SnGe₂O₆ (#21) was studied in DFT-PBE, where its theoretical electronic band gap equals 2.77 eV.
L12 LaPd₃ was studied in LDA (VWN), where its theoretical electronic band gap equals 0.00 eV. Experimentally, it has a band gap of 0 eV (a metal, no gap).
RbSbF6 (R-3) (on the lattice of CsSbF6) was studied in revPBE+D3(BJ), where its theoretical electronic band gap equals 5.15 eV.
CuInO₂ (#99) (at p = 1.5 GPa) was studied in DFT-PBEsol, where its theoretical electronic band gap equals 0.00 eV.
Within WC, TiTaAl₂ (#47) (at p = 3 GPa) is found to have a theoretical electronic band gap of 0.00 eV.
Ba₃SrZr₂O₈ (#38) (uniaxial [001] strain of +1.5%) was studied in HSE06@PBE, where its theoretical electronic band gap equals 5.12 eV.
A freestanding sheet of WMoSe₄ (-0.75% in-plane uniaxial strain perpendicular to the shortest lattice vector) was studied in DFT-PBEsol, where its theoretical electronic band gap equals 1.53 eV.
Within DFT-PBE, B1 AlN is found to have a theoretical electronic band gap of 4.61 eV. Experiment gives AlN (adamantine, P63mc) a band gap of 6.2 eV (300 K).
Within DFT-PBEsol, HfSiO4 (I41/amd) (+2.25% shear strain between [100] and [001]) is found to have a theoretical electronic band gap of 5.12 eV. When unstrained HfSiO4 (amorphous) is measured, the band gap is 6.0 eV.
Within vdW-DF-cx, La₂PbHfO₆ (#148) (at p = 2 GPa) is found to have a theoretical electronic band gap of 2.43 eV.
C49 TiSi₂ was studied in DFT (LDA), where its theoretical electronic band gap equals 0.00 eV. Experimentally, it has a band gap of 0 eV (C49, metallic, no gap).
BaK₂S₂ (#164) (uniaxial [11-20] strain of +0.5%) was studied in r2SCAN+rVV10, where its theoretical electronic band gap equals 3.13 eV.